DFT results

| Crystal | Symmetry | Case | Theory | Calculated VBM–CBM gap [eV] |
|---|---|---|---|---|
| LiScBr4 | P2/m | - | HSE06+D3 | 3.7 |
| InAl2P3 | I-4m2 | uniaxial strain ε = +1% along [001] | HSE | 2.2 |